First-principles data

Calculations on ordered Mg0.5Cd0.5O (space group Pmmn) with PBEsol yield a volume of 11.2 Å³ per atom. Calculations on ordered Ga0.5Al0.5P (space group P-4m2) (+3% strain along [100], no Poisson relaxation) with PBEsol yield a total energy per atom referenced to zero strain of 8.535 meV atom⁻¹ and a uniaxial tensile stress (negative in compression) of 4.499 GPa. Calculations on MgZn2F6 (space group P-31m) with r2SCAN (remark: without LO-TO splitting) yield an ω_max(Γ) of 481 cm^-1. Calculations on KLiO (space group F-43m) (in the unit cell of LiAgO) with HISS yield a calculated direct gap E_g,dir of 6.542 eV.